DFT results

DFT-PBE run on YFeCu (Imma), +2% biaxial strain in the (001) plane finished: unit-cell parameter a = 5.172 Å, lattice parameter b = 5.270 Å, cell length c = 7.385 Å, density = 6.873 g/cm³, nearest-neighbor distance averaged over all atoms = 2.740 Å, smallest first-neighbour distance of yttrium = 3.022 Å
PET-OMAD-S (machine-learned potential) run on Rb₂MgZnF₆ (P4/mmm, #123) finished: atomic volume = 13.6 Å3/atom
PET-OMat-S (machine-learned potential) run on ZrTiN2 (Pmmn) finished: E_f = -1.67 eV/atom
DFT-r2SCAN run on TaN (I4₁md, #109), (110) plane strained biaxially by -0.5% finished: calculated E_g^dir = 1.050 eV
PET-MAD-S 1.6 (machine-learned potential) run on CsWN₂F (P4/mmm, #123) finished: lowest zone-center optical phonon frequency (negative if imaginary) = -604.8 cm-1
DFT-PBE run on Ti₂PBr (P6̄m2, #187), (0001) plane strained biaxially by -1% finished: unit-cell parameter a = 3.315 Å, cell length c = 7.084 Å, density = 5.090 g/cm³, nearest-neighbor distance averaged over all atoms = 2.536 Å, smallest first-neighbour distance of phosphorus = 2.459 Å, maximum distance from P to its first-shell neighbors = 2.459 Å
DFT-PBEsol run on Ag3BiO3 (R3c) finished: density = 8.483 g/cm³, nearest-neighbor distance averaged over all atoms = 2.095 Å, unit-cell parameter a = 9.219 Å, cell length c = 9.265 Å, mean distance between the bismuth site and the 3 closest atoms = 2.130 Å
PBE+D3(BJ) run on W₂Mo₂S₃Se₅ (Pm, #6), (001) plane strained biaxially by -2.4% finished: unit-cell parameter a = 5.454 Å, lattice parameter b = 3.154 Å, cell length c = 12.68 Å, density = 7.996 g/cm³, nearest-neighbor distance averaged over all atoms = 2.441 Å, smallest first-neighbour distance of tungsten = 2.386 Å
DFT-PBEsol run on rock salt ZrN (Fm3̄m, #225) (remark: doubtful) finished: C11 = 589.5 GPa [observed: C11 = 471 GPa (rock salt)]
DFT-PBEsol run on CaMg₂As₂ (P3̄m1, #164) finished: static relative permittivity = 15.7
rSCAN run on CuInSe2 (P-4m2), +1% biaxial strain in the (001) plane finished: energy relative to the unstrained structure = 0.836 meV atom⁻¹, half-trace of the in-plane stress tensor (compression negative) = 0.644 GPa
DFT-PBEsol run on Y₄In₄AlGaN₁₀ (Pm, #6) finished: mean distance between the yttrium site and the 6 closest atoms = 2.356 Å